Benchmark for O3-NaVS2 (R-3m)

Lattice constant a
- calculated, DFT (PBE): 3.587 Å
- experiment: 3.57 Å (α-NaFeO2 type, hexagonal axes)

Lattice constant c
- calculated, DFT (PBE): 19.63 Å
- experiment: 19.65 Å (α-NaFeO2 type, hexagonal axes)